compound & space group & system & theory & result \\
\hline
LaCoIr & C2/m & 193Ir Mössbauer spectrum & DFT (r2SCAN) & mean IS (vs. metallic Ir) 1.31 mm/s \\
Cu5ZnGa2 & I4/mmm & - & DFT (r2SCAN) & ε$_{2}$^inter(0.5 eV) 35; ε$_{2}$^inter(0.75 eV) 23; ε$_{2}$^inter(1 eV) 8.3; ε$_{2}$^inter(1.25 eV) 7.1; ε$_{2}$^inter(1.5 eV) 13; ε$_{2}$^inter(2 eV) 15 \\